Simulation summary

Compound, System, Functional, Remark, net Ir gain per ALD cycle at a substrate temperature of 100 °C [atoms/nm²], net Ir gain per ALD cycle at a substrate temperature of 200 °C [atoms/nm²]
"thermal atomic layer deposition of Ir on Ir(100) from IrF6 and H2O, with IrF6 dosed first", "doses: 10 Pa for 2 s then 100 Pa for 10 s, with 5 s purges", a mean-field microkinetic model on r²SCAN+rVV10//rev-vdW-DF2 (worse than guessing on published processes), "this model missed its lab check; no growth of Ir, with solid IrO2 favoured; that may be false, as this functional puts deposition too far uphill", 0.00, 0.00